First-principles data

According to PBE, La2Y2Sc2O9 (P3m1) has an electron effective mass of 1.62 electron masses. At the PW91 level, ScBi$_{2}$AlO$_{6}$ (R3, rhombohedral) shows an electron effective mass of 0.55 electron masses. At the LDA level, hexagonal Cl$_{3}$K$_{5}$Te (P$\bar{6}$2m) shows an electron effective mass of 0.40 electron masses. At the LAK level, In2GaAl3N6 (Cm) shows an electron effective mass of 0.24 electron masses. According to PBE, MgCdZnO3 (P3m1) (-3% biaxial strain in the (0001) plane) has an electron effective mass of 0.21 electron masses. According to PBE, monoclinic Al$_{3}$GaN$_{6}$Sc$_{2}$ (Cm) has an electron effective mass of 0.32 electron masses. According to PBE+U, orthorhombic disodium chromate (Cmcm) (remark: doubtful) has an electron effective mass of 3.42 electron masses. According to PBEsol, cubic perovskite rubidium lead tribromide has an electron effective mass of 0.19 electron masses.